Simulation summary

PbN3Br (Pnma) | r2SCAN+rVV10 | ΔE$_{f}$ -0.13 eV per atom
Ge$_{2}$PtS$_{2}$Te$_{2}$, neutral germanium-on-platinum antisite defect in a sheet, periodic cell with 35 atoms | HISS | E$_{vac}$ − E$_{CBM}$ 5.15 eV
CaAu$_{6}$Zn$_{6}$ (C2/m, no. 12), neutral vacant gold site (site 1 of 3), 26 atoms per supercell, pure elements as reference | DFT-r2SCAN | E$_{form}$ 1.01 eV
Nb2CSe2 (P-3m1), neutral Nb vacancy, 35-atom cell | DFT-HSE06 | near-Fermi-level density of states (DOS, window half-width ≈ 0.4 eV) 0.250 states/eV per atom
WTi3Mo2C6 (C2/m), neutral C vacancy (next to 1 Mo, 3 Ti and 2 W), 36-atom cell, from the pure elements | PET-MAD-S 1.6 (machine-learned potential) | E$_{form}$ -0.29 eV
Ti$_{4}$CSb$_{2}$P (P-3m1, no. 164), substitutional lead on the antimony site, on 1 of 8 sublattice sites | MGGAC | near-Fermi-level density of states (DOS, window half-width ≈ 0.4 eV) 0.591 states/eV per atom
Ba$_{2}$UCoO$_{6}$ (Fm-3m, no. 225) | PBEsol+SOC | magnetic moment per atom 0.30 Bohr magnetons per atom
InSbSe, substitutional lead on the antimony site (site 2 of 2) in a sheet, on 1 of 12 sublattice sites | DFT-HSE06 (remark: doubtful) | VBM depth below vacuum 5.32 eV
ordered In$_{0.25}$Al$_{0.75}$P (010) surface (Cm, no. 8), 3.9 Å thick film | DFT-HSE06 | E$_{vac}$ − E$_{CBM}$ 3.44 eV
MgRh2Si (Cmcm), neutral Rh vacancy, 24-atom cell, from the pure elements | rev-vdW-DF2 (remark: doubtful: it includes the strain energy of another functional's geometry) | E$_{form}$ 1.85 eV
MgWRh2 (P4/mmm), (110) surface, 6.1 Å film | DFT-HSE06 | near-Fermi-level density of states (DOS, window half-width ≈ 0.2 eV) 0.357 states/eV per atom
Cd$_{2}$SnS$_{2}$Se (11-20) surface (P3m1, no. 156), 4.0 Å thick film | DFT-r2SCAN | VBM depth below vacuum 5.78 eV
NbSe2IBr (P-1), Te substituting for I, 1 in 6 | rVV10 | substitution energy E$_{sub}$ 1.50 eV
VZn2Ga (P4/mmm), neutral V-on-Zn antisite, 32-atom cell, from the pure elements | DFT-r2SCAN | E$_{form}$ 0.43 eV
Fe$_{2}$Pd$_{6}$Ag, (001) surface slab, approximately 8 Å thick, indexed in the ordered unit cell, with Ni on the outermost Fe sites | PBEsol+SOC | calculated band gap E$_{g}$ 0.00 eV
BaAg, (010) surface slab, ≈10 Å thick, Ag → Au substitution at the outermost Ag sites | DFT-r2SCAN | electron work function 2.43 eV